DFT results

r2SCAN+rVV10 predicts that Hg3BeS4 (space group P2/c) has a crystallographic density D<sub>x</sub> of 7.09 g/cm^3, an E<sub>hull</sub> (compound itself excluded from the hull) of 95 meV atom⁻¹ and a cohesive energy per atom of 2.70 eV/atom.